Calculated properties

HSE06 on r2SCAN geometries predicts that a Ga atom (bonded to 4 O; 3.09 Å from the defect) at interstitial H (charge -1; as a hydroxyl; nearest metals Zn at 2.5 Å, In at 2.7 Å, Ga at 2.9 Å, In at 3.0 Å and In at 3.0 Å) in non-crystalline InGaZnO4 formed by cooling at 270 kelvin per picosecond (remark: such values missed their lab check; a learned potential made the glass; it may ionize in a larger cell; metals trap two of the electrons, and in HSE06 such forms are almost never as stable as charge +1) has a ⁷¹Ga QCC (C_Q) of -19.2 MHz.